Within rev-vdW-DF2, the dissociation of adsorbed SiH into adsorbed H and Si on Mo(110) with 7.1 preadsorbed SiCl per nm² (surface cell area 1.12 nm²) (remark: not checked against measurements) is found to have a reaction energy E_rxn, non-interacting separate adsorbates of 0.66 eV.
Within HSE06-D3(BJ)//r²SCAN+rVV10, the reaction SnCl4 → SnCl3* + Cl* on Si(100)-(2×1):H with one H per dimer atom (1.18 nm² supercell) (remark: not checked against measurements) is found to have a reaction energy with the products still adsorbed, referenced to the separated reactants of -1.13 eV.
Within ωB97M-V//r²SCAN+rVV10, the reaction SiMe3(NMe2) → SiC5H15N(H)* (in which the surface's O-H bond parts, with what it took from the surface in brackets; SiMe3(NMe2) = (dimethylamino)trimethylsilane) on native oxide of tungsten, modeled as amorphous WO3 with 4.1 OH per nm² (1.46 nm² supercell) (remark: not checked against measurements; one patch of a glass that a learned potential made) is found to have a reaction energy with the products still adsorbed, referenced to the separated reactants of -1.69 eV.
Within RPBE//rev-vdW-DF2, CO2* → CO* + O* on Ir(111) precovered with 5.8 O/nm² (surface cell area 1.03 nm²) (remark: not checked against measurements) is found to have a reaction energy E_rxn, non-interacting separate adsorbates of 0.21 eV.
Within rev-vdW-DF2, splitting of chemisorbed SiF3N(CH3)2 into adsorbed SiF2N(CH3)2 and a fluorine adatom on Si-terminated Mo3Si(110) (remark: not checked against measurements) is found to have a reaction energy E_rxn, non-interacting separate adsorbates of -0.77 eV.
N2O(a) → N2(a) + O(a) on the Co(0001) facet was studied in RPBE//rev-vdW-DF2 (remark: not checked against measurements), where its reaction energy E_rxn, non-interacting separate adsorbates equals -3.05 eV.
Within rev-vdW-DF2, the elementary step Ti(C2H5)I3* → Ti(C2H4)I3* + H* on the Al-terminated (110) surface of γ-TiAl (remark: this method puts whole depositions too far uphill) is found to have a reaction energy E_rxn, non-interacting separate adsorbates of 0.05 eV.
Within optB88-vdW//r²SCAN+rVV10, the reaction Hf(NMe2)4 → C8H23HfN4* + H* (by C-H scission; Hf(NMe2)4 = tetrakis(dimethylamido)hafnium) at a full inhibitor layer of 3-hexyne (bound by hexyne → C6H9* + ½ H2; 3.0 per nm²) on Pt(111) (clean surface) (1.67 nm² supercell) (remark: not checked against measurements; a product has no bond to the surface, and might desorb) is found to have a reaction energy with the products still adsorbed, referenced to the separated reactants of 0.19 eV.
*CH3NCH → *CH3N + *CH on the Si-terminated (111) facet of C54-TiSi2 was studied in optB88-vdW//rev-vdW-DF2 (remark: not checked against measurements), where its reaction energy E_rxn, non-interacting separate adsorbates equals -0.39 eV.
The reaction HfCp(NMe2)3 → C11H22HfN3* + H* (by C-H scission; HfCp(NMe2)3 = (cyclopentadienyl)tris(dimethylamido)hafnium) at a full inhibitor layer of ethanol (bound by EtOH → C2H5O* + ½ H2; 5.7 per nm²), less one molecule per cell, on bare Ru(0001) (1.57 nm² cell) was studied in r²SCAN+rVV10 (remark: not checked against measurements; the inhibitors move aside, over an unknown barrier), where its reaction energy with the products still adsorbed, referenced to the separated reactants equals -0.17 eV.
Within rev-vdW-DF2//r²SCAN+rVV10, the reaction HfCp(NMe2)3 → C11H22HfN3* + H* (by C-H scission; HfCp(NMe2)3 = (cyclopentadienyl)tris(dimethylamido)hafnium) at a full inhibitor layer of benzotriazole (bound by benzotriazole → C6H4N3* + ½ H2; 4.7 per nm²), less one molecule per cell, on bare Cu(111) (1.48 nm² cell) (remark: not checked against measurements; a product has no bond to the surface, and might desorb; the inhibitors move aside, over an unknown barrier) is found to have a reaction energy with the products still adsorbed, referenced to the separated reactants of -0.01 eV.
Within r²SCAN+rVV10//rev-vdW-DF2, the reaction SiCl(CH3)2* → Si(CH3)2* + Cl* on W(110) (remark: not checked against measurements) is found to have a reaction energy E_rxn, non-interacting separate adsorbates of -0.87 eV.
The etch step (*Ge)SiF3 → *GeF + SiF2(g) (SiF2 leaving; once the site has reacted with 2 F2) on Si0.5Ge0.5(100)-(2×1), with one F on each dimer atom (at a site where one Si atom starts bonded to F at 1.56, F at 1.59, F at 1.59, Ge at 2.36 Å, 1.22 nm² cell) was studied in HSE06-D3(BJ)//r²SCAN+rVV10 with a ωB97M-V cluster correction (remark: r2SCAN+rVV10 missed its lab check on desorption; one random arrangement of the alloy; other bonds change too), where its energy change of reaction through to fully separated products equals 3.12 eV.
Within rev-vdW-DF2//r²SCAN+rVV10, the reaction [CH3O]* + Ru(EtCp)(dmpd) → dmpd* + [CH3O]Ru(EtCp) (Ru(EtCp)(dmpd) = (2,4-dimethylpentadienyl)(ethylcyclopentadienyl)ruthenium) at a full inhibitor layer of trimethoxy(propyl)silane (bound by Si(nPr)(OMe)3 → SiC5H13O2* + CH3O*; 1.7 per nm²), less one molecule per cell, on bare TiN(100) (1.78 nm² cell) (remark: not checked against measurements) is found to have a reaction energy from the separated reactants to the separated products of 1.94 eV.
Within RPBE//r²SCAN+rVV10, the etch step (*N)2TiF2 + HF(g) → (*N)TiF3 + *NH (HF breaking the Ti-N back bond; once the site has reacted with 1 HF; Ti in place of the reacting Si atom; the site also has a dative bond to *NH2) on β-Si3N4(0001) with surface group densities of 6.0 nm⁻² for NH2 and 6.0 nm⁻² for NH (1.50 nm² surface cell) (remark: not checked against measurements; other bonds change too) is found to have a reaction energy from separated reactants to product at the most favorable site found of -1.41 eV.
Within r²SCAN+rVV10//rev-vdW-DF2, dissociation of adsorbed Si3H8 into adsorbed SiH3SiH2SiH2 and an adsorbed H atom on Si-terminated PtSi(011) (axes b < a < c) (remark: not checked against measurements) is found to have a reaction energy E_rxn, non-interacting separate adsorbates of -1.68 eV.
The reaction La-O + H2O → La-OH + H-O of one molecule with one La-O bond in amorphous LaAlO3 (at one 2.48 Å bond picked as typical, with the attacked La bonded to 8 O, and the leaving O to 4 La at angles of 94°, 98° and 147° to the bond) was studied in rev-vdW-DF2 on r²SCAN+rVV10 geometries (remark: the same calculation in r2SCAN+rVV10 missed its lab check on reaction energies; a learned potential made the glass; other bonds change too; the search is unsure in glasses with a metal; the attacked bond doesn't fully break), where its energy change on reaction, starting from the free gas and the gas-free glass (negative when favoured) equals -0.27 eV.
Within optB88-vdW//rev-vdW-DF2, the reaction SiCH3* + H* → CH4* + Si* on Si-terminated CoSi2(111) (remark: not checked against measurements) is found to have a reaction energy E_rxn, non-interacting separate adsorbates of 0.39 eV.
CCCC(ads) → CCC(ads) + C(ads) on Si-terminated NiSi2(111) was studied in rev-vdW-DF2 (remark: not checked against measurements; the surface itself rearranges), where its reaction energy E_rxn, non-interacting separate adsorbates equals 1.25 eV.
the reaction CH3C(O)2CHC(CH3)O* → CH3C(CH)O* + CH3C(O)O* on Rh(111) was studied in RPBE//rev-vdW-DF2 (remark: not checked against measurements), where its reaction energy E_rxn, non-interacting separate adsorbates equals -1.89 eV.
the splitting of adsorbed MoOI into adsorbed MoO and one iodine adatom on the silicon-terminated (10-11) plane of hexagonal MoSi2 was studied in rev-vdW-DF2 (remark: this method puts whole depositions too far uphill; the surface itself rearranges), where its reaction energy E_rxn, non-interacting separate adsorbates equals 0.31 eV.
Within rev-vdW-DF2, Ni(CH3CH(CH3)NC(CH2)NCH(CH3)CH3)* → Ni* + CH3CH(CH3)NC(CH2)NCH(CH3)CH3* on Ni/Si-terminated NiSi(111) (remark: this method puts whole depositions too far uphill) is found to have a reaction energy E_rxn, non-interacting separate adsorbates of -0.05 eV.
Within rev-vdW-DF2//r²SCAN+rVV10, the reaction Ga(CH3)3(g) → Ga(CH3)2* + CH3* (dissociative adsorption; Ga(CH3)2 goes to the As atom and CH3 to the Al atom) at two bonded surface atoms (bare Al and bare As) on clean AlAs(110) surface (1.36 nm² surface cell) (remark: not checked against measurements) is found to have a ΔE_rxn from the separated reactants to the product of -1.47 eV.
Within r²SCAN+rVV10//rev-vdW-DF2, the elementary step CH3NH* → CH3* + NH* on NiAl(110) with mixed Al/Ni termination (remark: not checked against measurements) is found to have a reaction energy E_rxn, non-interacting separate adsorbates of -0.22 eV.